Simulation summary

harmonic transition-state theory on RPBE//rev-vdW-DF2 run on *(CH3)3CNH2 + *O → *(CH3)3CNH + *OH on Mo(110) finished: log10 of the reverse rate constant in s⁻¹ at 300 °C, per site at unit coverages = 9.0
harmonic transition-state theory on optB88-vdW//rev-vdW-DF2 run on the reaction H2* → 2 H* on Ru(0001) precovered with 2.0 CH2CHCHCH2 per nm², 1.02 nm² cell (remark: the same calculation in rev-vdW-DF2 missed its lab check on clean surfaces' barriers) finished: log10 of the reverse rate constant in s⁻¹ at 300 °C, per site at unit coverages = 8.0, log10(reaction probability per collision from the gas) at 300 °C, site blocking by the layer ignored = 0.0
harmonic transition-state theory on RPBE//rev-vdW-DF2 run on HCN* → CH* + N* on the Al-terminated θ-CuAl2(001) surface finished: log10 of the reverse rate constant in s⁻¹ at 300 °C, per site at unit coverages = -8.2, log10 of the probability of reaction per surface impingement from the gas at 300 °C = -3.1
harmonic transition-state theory on optB88-vdW//rev-vdW-DF2 run on Mo(NH2)(HI)I* → Mo(NH2)I* + HI* on the Mo/N-terminated β-Mo2N(001) surface (remark: the same calculation in rev-vdW-DF2 missed its lab check on barriers; the program warned about an electronic state) finished: log10 of the reverse rate constant in s⁻¹ at 300 °C, per site at unit coverages = 8.6
harmonic transition-state theory on r2SCAN+rVV10//rev-vdW-DF2 run on the reaction TiCpCl3* → TiCl3* + (Cp)* on Si-terminated C54-TiSi2(111) (remark: the same calculation in rev-vdW-DF2 missed its lab check on barriers; the surface itself rearranges; DFT didn't follow the whole path) finished: log10 of the reverse rate constant in s⁻¹ at 300 °C, per site at unit coverages = 5.0
harmonic transition-state theory on optB88-vdW//rev-vdW-DF2 run on the reaction NH3* + Br* → NH2* + HBr* on Si-terminated hexagonal MoSi2(10-11) (remark: the same calculation in rev-vdW-DF2 missed its lab check on barriers) finished: log10 of the reverse rate constant in s⁻¹ at 300 °C, per site at unit coverages = 7.3
harmonic transition-state theory on optB88-vdW//rev-vdW-DF2 run on bond scission of adsorbed Al(CH3)3F that gives Al(CH3)3* and F* on rhodium (111) (remark: the same calculation in rev-vdW-DF2 missed its lab check on barriers; only an estimate, as no saddle converged) finished: log10 of the reverse rate constant in s⁻¹ at 300 °C, per site at unit coverages = 11.3